rVV10 run on C₆Al₂Cl₁₀N₂S₄ [P-1], under 1.5 GPa finished: calculated VBM–CBM gap = 0.8 eV
HSE12s run on zirconium molybdenum tungsten oxide (ZrMoWO₈) [Cm], under 3 GPa finished: calculated VBM–CBM gap = 4.7 eV
r2SCAN run on strontium zirconium nickel antimonide (SrZrNi₂Sb₂) [R3m] finished: calculated VBM–CBM gap = 0.0 eV
HSE12s run on ordered AlP₀.₈As₀.₂ [R-3m] finished: calculated VBM–CBM gap = 0.0 eV
HSE06 run on lutetium sulfide (LuS₂) [P2₁/c], lattice parameters set to GdS₂ values finished: calculated VBM–CBM gap = 1.3 eV
HSE06 run on U3As4 [I-43d] finished: calculated VBM–CBM gap = 0.0 eV [measured: band gap 0 eV (Th3P4 type, metallic, no gap)]
HSE06 run on SnZrCa₂PN₃ [Pm] (remark: doubtful) finished: calculated VBM–CBM gap = 0.3 eV
r2SCAN+rVV10 run on intermetallic HfPd₅ [Cmmm] finished: calculated VBM–CBM gap = 0.0 eV